{"compound": "Ga7P6As", "space_group": "Cm", "system": "Ge substituting for P (site 4 of 6), 1 in 12", "method": "DFT (LDA)", "remark": "doubtful: it includes the strain energy of another functional's geometry", "substitution energy [eV]": 1.4}
{"compound": "BaPtIrGe2", "space_group": "I-4m2", "system": "neutral Pt antisite on the Ir site, 25-atom cell", "method": "rev-vdW-DF2", "density of states within about 0.4 eV of the Fermi level [states/eV per atom]": 0.482}
{"compound": "NbNi2", "space_group": "Cmcm", "system": "(001) surface, 11.0 Å film", "method": "DFT-r2SCAN", "work function [eV]": 4.6}
{"compound": "ordered InSe0.5S0.5", "space_group": "P63mc", "system": "two-dimensional structure, 2 layers", "method": "DFT (LDA)", "calculated smallest direct gap [eV]": 1.083}
{"compound": "HfCoNiGa", "space_group": "F-43m", "method": "DFT-r2SCAN", "density of states within about 0.2 eV of the Fermi level [states/eV per atom]": 0.220, "mean Fermi velocity [10⁵ m/s]": 4.941, "spin polarisation near the Fermi level [%]": 49.66, "largest spin moment on one atom [μB]": 1.485}
{"compound": "Mn4IrCoSi2", "space_group": "P-4m2", "method": "DFT-r2SCAN", "remark": "doubtful", "density of states within about 0.4 eV of the Fermi level [states/eV per atom]": 0.551, "spin polarisation near the Fermi level [%]": 39.63, "largest spin moment on one atom [μB]": 3.249}
{"compound": "ordered Mg0.5Zn0.5Ga2O4", "space_group": "C2/m", "system": "neutral missing Ga atom (6-fold site), 28-atom cell, from the pure elements", "method": "SevenNet-l3i5 (machine-learned potential)", "defect formation energy [eV]": 8.4}
{"compound": "Y3Ge4", "space_group": "Cmcm", "method": "DFT-r2SCAN", "lattice constant a [Å]": 4.073, "lattice constant b [Å]": 10.67, "lattice constant c [Å]": 14.26, "density [g/cm³]": 5.974, "mean distance to the nearest neighbour [Å]": 2.784, "mean distance from Ge to its 8 nearest neighbours [Å]": 2.929}
{"compound": "W3Cu2Al4", "space_group": "C2/m", "method": "DFT-r2SCAN", "lattice constant a [Å]": 9.178, "lattice constant b [Å]": 4.298, "lattice constant c [Å]": 7.900, "density [g/cm³]": 10.18, "mean distance to the nearest neighbour [Å]": 2.510, "β of the conventional cell [°]": 124.5}
{"compound": "Sr3Tl6AsP5", "space_group": "Cm", "method": "DFT-r2SCAN", "energy of formation [eV/atom]": -0.5}
{"compound": "SrCu4Sn2", "space_group": "I4/mcm", "system": "(101) facet, 11.2 Å film", "method": "DFT-PBEsol", "surface energy [J/m2]": 1.0}
{"compound": "TiMo3C2N2", "space_group": "P3m1", "system": "neutral N vacancy (next to 6 Mo), 32-atom cell", "method": "PBEsol+DMFT", "largest lasting moment of a d shell in the paramagnet [μB]": 0.211, "largest instantaneous moment of a d shell [μB]": 1.742}
{"compound": "Sc8CS4", "space_group": "R-3m", "method": "DFT-r2SCAN", "density of states within about 0.4 eV of the Fermi level [states/eV per atom]": 0.540}
{"compound": "Ca4Zn3In", "space_group": "Fmmm", "method": "DFT-PBEsol", "density of states within about 0.4 eV of the Fermi level [states/eV per atom]": 0.609}
{"compound": "Al5GaN5P", "space_group": "R3", "method": "B1WC", "remark": "doubtful: it includes the strain energy of another functional's geometry", "energy of mixing from Al6N5P and Ga6N5P in the R3 structure [meV/atom]": -9.148}
{"compound": "TiRh2", "space_group": "Cmmm", "system": "(100) facet, 7.6 Å film", "method": "DFT-HSE06", "calculated band gap [eV]": 0.0}
{"compound": "Ta5NbMo6", "space_group": "Immm", "method": "DFT-r2SCAN", "lattice constant a [Å]": 4.555, "lattice constant b [Å]": 6.435, "lattice constant c [Å]": 13.62, "density [g/cm³]": 13.09, "mean distance to the nearest neighbour [Å]": 2.779, "shortest distance between two atoms [Å]": 2.777}
{"compound": "BaSrSn3O8", "space_group": "Cm", "method": "PBEsol+D3", "energy of formation [eV/atom]": -2.3}
{"compound": "Sr3Au2", "space_group": "R-3", "system": "Ag-on-Au substitution, 1 in 12", "method": "PET-MAD-S 1.6 (machine-learned potential)", "substitution energy [eV]": 1.2}
{"compound": "Ti3In", "space_group": "Pm-3m", "system": "Au-on-In substitution, 1 in 8", "method": "DFT-HSE06", "density of states within about 0.4 eV of the Fermi level [states/eV per atom]": 0.856}
{"compound": "VTaCSi", "space_group": "P-3m1", "system": "neutral missing Ta atom, 32-atom cell", "method": "DFT-PBEsol", "density of states within about 0.4 eV of the Fermi level [states/eV per atom]": 0.463}
{"compound": "GdTlSe2", "space_group": "R-3m", "system": "(11-20) facet, 8.3 Å film", "method": "DFT-PBEsol", "ionization energy [eV]": 4.5}
{"compound": "Sn3Ge2Si7", "space_group": "Cm", "method": "PET-MAD-S 1.6 (machine-learned potential)", "bulk modulus [GPa]": 69}
{"compound": "Sr3RhN3", "space_group": "P63/m", "system": "(0001) surface, 7.9 Å film", "method": "DFT-HSE06", "calculated band gap [eV]": 0.0}